{"formula": "Ti4Au4AlTl3", "sg": "P-43m", "xc": "vdW-DF-cx", "remark": "doubtful: it includes the strain energy of another functional's geometry", "E_mix (ref. TiAuAl and TiAuTl, both F-43m) [meV/atom]": -9.175}